DFT results

r²SCAN gives BiMg2InO6 in R3 a highest phonon frequency ω$_{max}$ of 647 cm⁻¹, a frequency of the highest longitudinal optical (LO) mode at the Γ point of 647 cm⁻¹, an average phonon frequency of 356 cm⁻¹, a first-moment Debye temperature of 682 K, a largest frequency gap in the phonon band structure of 43 cm⁻¹ and a ZPE of 66.2 meV atom⁻¹.
r²SCAN gives intermetallic TaMnIrAl in F$\bar{4}$3m, cubic a highest phonon frequency ω$_{max}$ of 369 cm⁻¹, a frequency of the highest longitudinal optical (LO) mode at the Γ point of 362 cm⁻¹, an average phonon frequency of 219 cm⁻¹, a first-moment Debye temperature of 419 K, a largest frequency gap in the phonon band structure of 38 cm⁻¹ and a ZPE of 40.6 meV atom⁻¹.
r²SCAN predicts that bismuth iridium oxide (Bi$_{3}$IrO$_{7}$) in Cmcm, orthorhombic (remark: has imaginary modes; may be too low, without LO-TO splitting) has a highest phonon frequency ω$_{max}$ of 677 cm⁻¹.
r²SCAN gives Li(O2)4 in R-3m (remark: may be too low, without LO-TO splitting) a highest phonon frequency ω$_{max}$ of 1580 cm⁻¹.
r²SCAN gives α-trilithium hexafluoroaluminate a highest phonon frequency ω$_{max}$ of 737 cm⁻¹, a frequency of the highest longitudinal optical (LO) mode at the Γ point of 737 cm⁻¹, an average phonon frequency of 350 cm⁻¹, a first-moment Debye temperature of 671 K, a largest frequency gap in the phonon band structure of 0 cm⁻¹ and a ZPE of 65.0 meV atom⁻¹.
r²SCAN gives Cu2ZnSnSeS3 in P1 a highest phonon frequency ω$_{max}$ of 346 cm⁻¹, a frequency of the highest longitudinal optical (LO) mode at the Γ point of 346 cm⁻¹, an average phonon frequency of 183 cm⁻¹, a first-moment Debye temperature of 351 K, a largest frequency gap in the phonon band structure of 24 cm⁻¹ and a ZPE of 34.1 meV atom⁻¹.
r²SCAN predicts that intermetallic CaIn in Pm$\bar{3}$m, cubic has a highest phonon frequency ω$_{max}$ of 193 cm⁻¹, an average phonon frequency of 114 cm⁻¹, a first-moment Debye temperature of 219 K, a largest frequency gap in the phonon band structure of 36 cm⁻¹, a ZPE of 21.2 meV atom⁻¹ and a heat capacity per unit mass at constant volume and 298 K of 0.312 kJ/(kg K).
r²SCAN predicts that SrSc4Si5O17 in P21/m has a highest phonon frequency ω$_{max}$ of 1211 cm⁻¹, a frequency of the highest longitudinal optical (LO) mode at the Γ point of 1211 cm⁻¹, an average phonon frequency of 470 cm⁻¹, a first-moment Debye temperature of 902 K, a largest frequency gap in the phonon band structure of 115 cm⁻¹ and a ZPE of 87.5 meV atom⁻¹.